Computed values

Compound	Case	Method	Remark	Energetically favored charge state with E_F at the VBM of germanium [e]	Stable charge state with the Fermi level at the conduction band minimum of Ge [e]
a Ge dangling bond (backed by three Ge) with N in place of the Ge near the interface of GeO2 on Ge(001)	1.4 Å into the Ge from interface 2	r²SCAN	one site in one model; shallow levels aren't counted	0.00	-2
interstitial H near the interface of SiO2 on Ge(001)	1.0 Å into the amorphous SiO2 from interface 2, bonded to 1 O at charge +1, bonded to 1 O at charge -1	HSE06	one site in one model; shallow levels aren't counted; includes a wider rearrangement of the stack; the H stays a proton, with its electrons on the stack's own atoms	1	-1